With r2SCAN, we obtain for a Si dangling bond (backed by two O and one Si) with As in place of the Si near the interface of SiO2 on Si(001) (model 2) (in the amorphous SiO₂, 0.9 Å away from interface 1) (remark: one site in one model; the defect moves or rebonds away from this site; not checked against measurements) a passivation reaction energy (negative if exothermic) exchanging atoms with grey As and Si (Fermi level at mid-gap of Si) of 2.44 eV.